Calculated properties

## Fe–S bond in gas-phase FeS
PBE0-D3(BJ)//ωB97X-D3(BJ) results
remark: not checked against measurements
energy required to break the bond at T = 0 K: 3.38 eV

## hydrogen-terminated Si(001)-2×1 surface, reaction H(g) + H* → H2(g) (abstraction by a radical) at a surface Si atom, surface cell area 2.36 nm²
r²SCAN+rVV10 results
remark: this method missed its lab check on barriers; no saddle was found
activation barrier relative to the start of the reaction pathway: 0.00 eV

## asymmetric grain boundary in MnP-type NiSi with boundary planes (-1 0 1) and (0 0 -1) and a misorientation angle of 47°
r2SCAN results
remark: not checked against measurements; may depend on the cell's size
interfacial energy of the grain boundary: 0.76 J/m²

## gaseous Si(NMe2)3(OEt), name: tris(dimethylamino)(ethoxy)silane
ωB97M-V without VV10//ωB97X-D3(BJ) results
total dipole moment: 0.98 D

## a-Al2O3 (7.2 OH/nm²), Mo(CO)6 adsorbed on a full inhibitor layer of benzenethiol (bound by PhSH + OH* → C6H5S* + H2O; 2.7 per nm²), less one molecule per cell,, 1.11 nm² surface unit cell
HSE06-D3(BJ)//r²SCAN+rVV10 results
remark: not checked against measurements; a better pose may have been missed; one patch of a glass that a learned potential made; the slab has a lower form
energy of molecular adsorption, with negative values meaning bound: -0.73 eV

## MgO, phosphorus incorporated on the oxygen sublattice, most stable configuration of each charge state
DD-r²SCAN results
remark: not checked against measurements
relaxation volume in charge state -1 with the Fermi level at the valence band maximum: 24.6 Å3
relaxation volume for q = -1, E_F at the CBM: 14.2 Å3
slope of defect formation energy vs. (001) biaxial tensile strain, charge state -1, Fermi level at VBM: -388 meV/%
strain derivative of the defect formation energy under uniaxial tension along [110], charge state -1, Fermi level at the VBM: -182 meV/%

## aqueous cleavage of the Si-O bond of SiF2-O in the ring SiF2O(SiH2O) (a cluster model of strained SiO2) by acid hydrolysis with H3O⁺, 3 additional explicit water molecules, 1 M etchant, associative mechanism
PBE0-D3(BJ)/SMD//B3LYP-D4 results
remark: this method missed its lab check; in ωB97M-V/SMD it lies below a neighboring minimum, so is no barrier from that side; probably too high, as the hydronium must stay beside the bond
ΔG‡ of TS2 (Si–O scission with 2 H transfers, 25 °C) measured from the separated reactants: -6.2 kJ mol⁻¹

## a free-standing (0001) film of 5 cation layers cut from wurtzite (P63mc) GaN, bare
r²SCAN+rVV10 results
remark: this method missed its lab check; it may have no barrier to the lower form; only metastable
percentage change from bulk in the separation of cation layers 1 and 2 (labelled from the positively polarised face): 1.1 %
percentage change from bulk in the separation of cation layers 2 and 3 (labelled from the positively polarised face): -0.6 %
percentage change from bulk in the separation of cation layers 3 and 4 (labelled from the positively polarised face): -0.5 %
percentage change from bulk in the separation of cation layers 4 and 5 (labelled from the positively polarised face): 0.3 %

## gas-phase dissociative ionization e⁻ + Ti(SiH3)(OMe)3 → Ti(SiH3)(OMe)2 + OCH3⁺ (rearranged) + 2 e⁻
PBE0-D3(BJ)//ωB97X-D3(BJ) results
remark: not checked against measurements
thermochemical threshold E_th(0 K): 11.56 eV

## unsupported ultrathin film of rutile-phase SnO2 (P42/mnm) consisting of 5 cation planes parallel to (110), unpassivated
r²SCAN+rVV10 results
remark: not checked against measurements; the k-mesh can miss a band edge
IP (average of both sides): 7.69 eV
electron affinity averaged over both surfaces: 6.37 eV
calculated band gap E_g (counting any surface states): 1.3 eV

## a single Ti adatom on Ru(0001), with a full layer of H in fcc hollows
transition-state theory on RPBE with r²SCAN+rVV10's prefactor results
remark: the same calculation in r2SCAN+rVV10 missed its lab check on barriers; it has partly or wholly broken a bond of the surface
rate constant k_hop(25 °C) per path, easiest direction: 690000 s⁻¹
rate constant k_hop(100 °C) per path, easiest direction: 1.6e+07 s⁻¹
rate constant k_hop(250 °C) per path, easiest direction: 5.7e+08 s⁻¹
rate constant k_hop(400 °C) per path, easiest direction: 4.1e+09 s⁻¹

## amorphous form of InGaZnO4, Zn atom (with a share of the trapped electrons; neighbours O at 1.89 and 2.01 Å; nearest metal Ga at 2.48 Å; 1.63 Å from the defect) at an O vacancy (charge 0; the missing O was bonded to 1 Ga and 2 Zn; nearest metals Zn at 1.6 Å, Ga at 1.7 Å, Zn at 1.8 Å, Zn at 2.7 Å and Zn at 3.3 Å)
LAK on r²SCAN geometries results
remark: such values missed their lab check; a learned potential made the glass
⁶⁷Zn quadrupolar coupling constant C_Q: 41.7 MHz
η (EFG): 0.29

## aqueous-phase oxidation of In(OH)2(H2O)-AsH2 (a model cluster for InAs) with Cl2 at the In-As bond, with 3 extra water molecules treated explicitly, 1 mol L⁻¹ etchant, oxidation via a multistep mechanism
ωB97M-V/C-PCM//B3LYP-D4 results
remark: this method missed its lab check; the metal has fewer neighbors than in many solids, so may react far more easily than its film; the metal may hold too few waters; ωB97M-V's barriers on metals are below measured ones
Gibbs free energy of activation ΔG‡ at 25 °C for the greatest climb from the reactants or any previously reached minimum: 34.8 kJ mol⁻¹
base-10 logarithm of the per-bond Eyring rate in s⁻¹ at 25 °C and an etchant concentration of 1 mol L⁻¹: 6.7

## cubic TiN (Fm-3m), iron hopping between interstitial positions
r2SCAN results
q_Bader(Fe) at the transition state: 0.15 e
Fe magnetic moment at the saddle point: 0.0 μ_B
transition-state relaxation volume: 16.4 Å3
nearest iron-nitrogen distance at the transition state: 1.79 angstrom
nearest iron-titanium distance at the transition state: 1.83 angstrom

## gaseous GaMe(OH), name: hydroxo(methyl)gallium
binary-encounter-Bethe (BEB) theory on Hartree-Fock orbitals with an ωB97M-V threshold results
remark: not checked against measurements
maximum total electron-impact ionization cross section: 7.83 Å²
E(σ_max) for electron-impact ionization: 79 eV

## gas-phase dissociative electron attachment e⁻ + nPrCOOH → CH2C(O)OH⁻ + C2H5, parent molecule: butyric acid
B2GP-PLYP-D3(BJ)//ωB97X-D3(BJ) results
remark: not checked against measurements
thermochemical threshold E_th(0 K): 1.81 eV

## monoclinic HfO2, carbon-nitrogen pair (C_O–N_O), charge +2, spin 1/2, on the O site with 3 Hf at a mean 2.08 Å and the O site with 3 Hf at a mean 2.08 Å, about C1 symmetry, nucleus: Hf with 5 O at 2.05 to 2.15 Å, 1 N at 2.25 Å and 1 C at 2.27 Å, 2.27 Å from the atom with the most spin
DD-PBE0 on HSE06 geometries results
remark: hardly checked against measurements for such a metal; the orbital term is left out, and may be large; the isotropic part lacks core polarization
Hf-177 isotropic HFCC: -16.4 MHz
axial part (A∥ − A_iso)/2 of the ¹⁷⁷Hf hyperfine tensor: 15.5 MHz

## gas-phase formation of Ti(HCOO)Br3 and HBr from TiBr4 and HCOOH by protonolysis
ωB97X-D3(BJ) results
r_Ti–O (new bond in product 1): 2.01 angstrom
BO_Mayer(Ti–O) of the new bond in product 1: 1.21
Hirshfeld stockholder charge on the first product's titanium atom: 0.39 e
r_H–Br (new bond in product 2): 1.42 angstrom
MBO of the newly formed H–Br bond in product 2: 0.99

## amorphous indium gallium zinc oxide with an atomic ratio of In:Ga:Zn = 5:1:3, Zn atom (bonded to 4 O; 3.24 Å from the defect) at interstitial H (charge -1; as a hydroxyl; nearest metals In at 2.4 Å, In at 2.6 Å, In at 2.6 Å, Ga at 2.7 Å and In at 3.0 Å)
r2SCAN results
remark: not checked against measurements; a learned potential made the glass; the structure isn't a minimum in HSE06; it may ionize in a larger cell; metals trap two of the electrons, and in HSE06 such forms are almost never as stable as charge +1; without the cell's charged background, about 0.2 eV higher per unit of positive charge; with the core hole its sign may differ
initial-state Zn 1s core-level shift (CLS) from the mean Zn binding energy in the defect-free film: -0.16 eV
Zn 1s binding energy shift without final-state effects, relative to the same atom in the absence of the defect: -0.02 eV

## amorphous organosilicate dielectric (SiCOH) averaging 0.67 methyl groups per silicon atom (simulated as Si27C18O45H54), reaction Si-O + H2S → Si-SH + H-O of one molecule with one Si-O bond, minimum over the sampled bonds of this type
r²SCAN+rVV10 results
remark: barely checked against measurements; the glass is a bond-switching model; probably about 0.2 eV too low, to judge by coupled cluster on molecules
barrier height ΔE‡ relative to the infinitely separated molecule and glass: 1.38 eV

## AlN(0001), with NH2 on three in four of the top Al atoms and NH3 on the rest, reaction Ru(acac)2(CO)2 → Ru(acac)2(CO)* + CO (Ru(acac)2(CO)2 = bis(acetylacetonato)dicarbonylruthenium), 1.00 nm² cell
optB88-vdW//r²SCAN+rVV10 results
remark: r2SCAN+rVV10 missed its lab check on barriers; the polar slab has an unscreened field
apparent activation energy relative to the separated reactants: 1.04 eV

## F/NH-terminated amorphous Si3N4 (4.3 F nm⁻², 4.3 NH nm⁻²), reaction BuSH → SBu* + H* (by S-H scission, opening one of the surface's Si-N bonds; BuSH = butanethiol), cell footprint 1.16 nm², gas pressure set to 10 Pa
transition-state theory on ωB97M-V//r²SCAN+rVV10 results
remark: r2SCAN+rVV10 missed its lab check on sticking probabilities; its edge-sharing tetrahedra may be unusually reactive; one patch of a glass that a learned potential made; the slab has a lower form
Arrhenius activation energy of the reaction from the adsorbed state at 250 °C: 1.17 eV
log10(k/s⁻¹) from the adsorbed state at 250 °C: 0.5
log10 k_r (reverse reaction, k_r in s⁻¹) at 250 °C: 3.5
log10 of the one-way (forward) rate per site in s⁻¹ at 250 °C, with no reverse reaction: -5.4

## MoCl5/RuAl(110), clean surface, adsorbed without dissociation, 1.00/nm²
rev-vdW-DF2 results
remark: at best metastable, as a reacted form is lower in r2SCAN+rVV10
min. d(Mo–Al), adsorbate Mo to surface Al: 2.56 angstrom

## cubic Ir (Fm-3m), Li substituting for Ir at the (111) coherent twin boundary
PBEsol on r²SCAN geometries results
remark: not checked against measurements
E_seg at the site nearest the fault plane, negative for binding: -0.233 eV